Calculated properties

r2SCAN+rVV10 predicts that the Pt(111)/w-Al0.67Sc0.33N(0001)/Pt(111) capacitor in short circuit (8 cation planes thick, ordered alloy with zigzag chains of the rarer cation, fcc Pt strained to fit the film, abrupt single-domain model, with Mo in place of the metal of the electrode's first plane at its top interface, polarized toward the top interface, at the interface that the polarization points away from) (remark: not checked against measurements; an electrode reconstructed) has a distance between the film's outermost cation plane and the first electrode plane of 2.56 Å, an intralayer buckling of the electrode's 1st layer of 0.40 Å, a Bader charge per unit area of the electrode half nearer the interface of 0.06 e/nm², a mean N Bader charge (outermost N sites of the film) of -1.83 e and a maximum protrusion of film nitrogen beyond the film's outermost cations of 0.49 Å.